crystal; case; theory; remark; emission width at 0 K (electron capture at charge +2) [eV]
monoclinic HfO2; (Sn_Hf–V_O) defect complex, on the O site with 3 Hf neighbours at a mean 2.08 Å, net spin 0 μB at charge +2 and 1 μB at charge +1, in a metastable form at charge +1; DD-r2SCAN; "one charge is never the lowest (negative U); such values missed their lab check"; 0.50